DFT results

| Compound | Symmetry | Case | Method | Remark | Result |
|---|---|---|---|---|---|
| Cu | - | dilute Ga solute | DFT (r2SCAN) | it replaces Cu | solution energy referenced to the solute's elemental chemical potential -0.36 eV; solution energy at the solubility limit 0.08 eV; solute-induced volume change 2.6 Å³ per solute atom; maximum binding energy between the solute and a neighbouring vacancy 0.15 eV |
| CaIrIn2Ga2 | Pmma, no. 51 | (001) surface plane, top layer Ca, then 2 In | DFT (r2SCAN) | - | displacement of surface calcium atoms away from the middle of the slab -0.20 Å |
| Ba3Bi2TeO9 | P-3c1, no. 165 | (10-10) surface plane, top layer O, then BaBi, from the bulk band edges | DFT (r2SCAN) | - | electron affinity 1.69 eV |
| MnGa0.25Ir0.75 | P4/mmm, no. 123 | random alloy | DFT (r2SCAN) | - | formation energy per atom -0.46 eV per atom |
| 2H-SnS2 | - | Nb-for-Sn substitution, in the growth that favours it most | r²SCAN+rVV10 with HSE06 band edges | - | ΔEf(q = +1) with the Fermi energy at the VBM -0.29 eV; ΔEf(q = 0) with the Fermi energy at the VBM 0.93 eV; ΔEf(q = -1) with the Fermi energy at the VBM 3.02 eV; ΔEf(q = -3) with the Fermi energy at the VBM 8.18 eV |
| Y3Co2Ge3 | Cmcm, no. 63 | (100) surface plane, top layer Y3Co2Ge3, then Y3Co2Ge3 | DFT (r2SCAN) | - | surface energy γ 1.65 J/m² |
| Y3VO7 | C222_1, no. 20 | (110) surface plane, top layer O, then 2 O, from the bulk band edges | hybrid DFT (HSE06) | - | electron affinity 4.44 eV |
| IrV3O9 | C2/c | (001) surface, ending in half a plane of IrO over O, from the bulk band edges | hybrid DFT (HSE06) | - | ionization potential (IP) 6.61 eV |